Calculated properties

## orthorhombic MnFe2Co2(001) slab (No. 71), t_film = 12.3 Å
DFT-PBEsol results
remark: doubtful
work function: 4.4 eV